{"formula": "LaN2", "sg": "Fm-3m", "xc": "DFT (PBEsol)", "formation energy [eV per atom]": 0.39}
{"formula": "Rb2GeCl4", "sg": "C2/m, no. 12", "xc": "r2SCAN meta-GGA", "formation energy [eV per atom]": -1.64}
{"formula": "AgCu", "sg": "P4/mmm, no. 123", "xc": "DFT-LDA", "remark": "doubtful: it includes the strain energy of another functional's geometry", "formation energy [eV per atom]": 0.11}
{"formula": "SbB2NAs2", "sg": "Imm2, no. 44", "xc": "DFT (PBEsol)", "formation energy [eV per atom]": 0.16}
{"formula": "Mg2SiGeO6", "sg": "C2/m, no. 12", "xc": "MACE-MPA-0 (machine-learned potential)", "formation energy [eV per atom]": -2.41}
{"formula": "RuNi3Co3Al", "sg": "R3m", "xc": "r2SCAN meta-GGA", "formation energy [eV per atom]": -0.03}
{"formula": "Fr3HF2", "sg": "P-3m1, no. 164", "xc": "HSE06 hybrid DFT", "formation energy [eV per atom]": -1.76}
{"formula": "Ti3Cu2AgS8", "sg": "R-3m, no. 166", "xc": "DFT-LDA", "remark": "doubtful: it includes the strain energy of another functional's geometry", "formation energy [eV per atom]": -1.01}
{"formula": "Mg3HgSe2Te2", "sg": "Amm2, no. 38", "xc": "AM05", "remark": "doubtful: it includes the strain energy of another functional's geometry", "formation energy [eV per atom]": -0.80}
{"formula": "RbCuMnTe2", "sg": "I-4m2, no. 119", "xc": "HSE06 hybrid DFT", "formation energy [eV per atom]": -0.80}
{"formula": "CsMg3ZnNAs2", "sg": "Pmm2, no. 25", "xc": "HSE06 hybrid DFT", "formation energy [eV per atom]": -0.44}
{"formula": "Ti3Ru2NiGa2Al", "sg": "Amm2", "xc": "DFT (PBEsol)", "formation energy [eV per atom]": -0.58}
{"formula": "Cu7Ag2", "sg": "P-31m, no. 162", "xc": "PBEsol+D3(BJ)", "remark": "doubtful: it includes the strain energy of another functional's geometry", "formation energy [eV per atom]": 0.11}
{"formula": "V4CrFe3", "sg": "P4/mmm, no. 123", "xc": "PET-OMat-S (machine-learned potential)", "formation energy [eV per atom]": -0.14}
{"formula": "NaTbO2", "sg": "R-3m, no. 166", "xc": "rMS-RPBEl", "formation energy [eV per atom]": -2.67}
{"formula": "NbW3S5Te3", "sg": "P3m1, no. 156", "xc": "rev-vdW-DF2", "formation energy [eV per atom]": -0.63}